[DFT-LDA] Ta2NbCN2 (Amm2, no. 38): energy of formation = -1.16 eV per atom
[GGA-PBEsol] GaAlAsSb (R3m, no. 160): energy of formation = -0.23 eV per atom
[r²SCAN] HfZr2TiO8 (Cm, no. 8): energy of formation = -3.68 eV per atom
[DFT-LDA] wurtzite beryllium selenide: energy of formation = -0.76 eV per atom
[SevenNet-0 (machine-learned potential)] WVS4 (P-6m2, no. 187) (remark: doubtful: it includes the strain energy of another functional's geometry): energy of formation = -0.84 eV per atom
[GGA-PBEsol] Ag5CuSb2 (Pm): energy of formation = 0.05 eV per atom
[MACE-MPA-0 (machine-learned potential)] Y2Al3N5 (R-3m): energy of formation = -1.21 eV per atom
[vdW-DF-C09] In2MoO6 (P-31m): energy of formation = -1.79 eV per atom
[AM05] BaYO3 (Imma, no. 74): energy of formation = -2.84 eV per atom
[SevenNet-0 (machine-learned potential)] Ba2CuTeO6 (I4/mmm, no. 139): energy of formation = -1.81 eV per atom
[GGA-PBEsol] TiIn (Pm-3m) (remark: doubtful: it includes the strain energy of another functional's geometry): energy of formation = -0.05 eV per atom
[SCAN] Hf2W2N5 (C2/m, no. 12) (remark: doubtful: it includes the strain energy of another functional's geometry): energy of formation = -1.09 eV per atom
[GGA-PBE] ZrGeSiN4 (Cm, no. 8) (remark: doubtful: it includes the strain energy of another functional's geometry): energy of formation = -0.53 eV per atom
[SevenNet-l3i5 (machine-learned potential)] Ba2Ir2N3F3 (Fmm2, no. 42) (remark: doubtful: it relaxed to a cell whose proportions differ from the given one's by over 8%): energy of formation = -1.30 eV per atom
[MACE-MPA-0 (machine-learned potential)] KLaHfZrO6 (I-4): energy of formation = -3.36 eV per atom
[r²SCAN+rVV10] hexagonal dinickel silicide (remark: doubtful: it includes the strain energy of another functional's geometry): energy of formation = -0.50 eV per atom [observed: Ni2Si (Pnma): formation enthalpy = -33.5 kcal/mol, or -0.484 eV/atom (298 K)]
[TPSS] Ga2AlSbAs2 (I-4m2): energy of formation = -0.29 eV per atom
[rSCAN] LaSbRu2O6 (R3, no. 146) (remark: doubtful: it includes the strain energy of another functional's geometry): energy of formation = -1.74 eV per atom
[vdW-DF-cx] Re2AuGa (P4/mmm) (remark: doubtful: it includes the strain energy of another functional's geometry): energy of formation = 0.52 eV per atom
[GGA-PBEsol] NaSbOSe (R3m): energy of formation = -0.91 eV per atom
[DFT-LDA] SbTaBr8 (P2/m, no. 10) (remark: doubtful: it includes the strain energy of another functional's geometry): energy of formation = -1.07 eV per atom
[GGA-PBEsol] Hf3Ti3C4 (P3m1): energy of formation = -0.76 eV per atom
[MACE-MPA-0 (machine-learned potential)] TaHf2 (Fd-3m, no. 227): energy of formation = 0.52 eV per atom
[PET-OMat-S (machine-learned potential)] Ir3Co5 (Cmm2, no. 35): energy of formation = 0.04 eV per atom
[GGA-PBE] PdAg3Cu2Sn2 (Pm, no. 6) (remark: doubtful: it includes the strain energy of another functional's geometry): energy of formation = 0.00 eV per atom
[r²SCAN] Bi2IrFeO6 (P4mm, no. 99) (remark: doubtful: it includes the strain energy of another functional's geometry): energy of formation = -1.08 eV per atom
[DFT-LDA] orthorhombic tin(II) selenide (Pnma, no. 62): energy of formation = -0.38 eV per atom [observed: formation enthalpy = -92 kJ/mol, or -0.477 eV/atom (298 K)]
[PET-OMAD-S (machine-learned potential)] K2CdSiSe4 (I-4, no. 82): energy of formation = -0.83 eV per atom
[rSCAN] InAlO3 (R3c, no. 161) (remark: doubtful: it includes the strain energy of another functional's geometry): energy of formation = -2.58 eV per atom
[GGA-PBE] Ge2SiN4 (R3m): energy of formation = -0.22 eV per atom
[PBE+D3(BJ)] alpha-cristobalite silicon dioxide: energy of formation = -2.82 eV per atom [observed: formation enthalpy = -909.5 kJ/mol (α-cristobalite, 298 K)]
[GGA-PBE] WC-type chromium monocarbide (P-6m2, no. 187): energy of formation = -0.08 eV per atom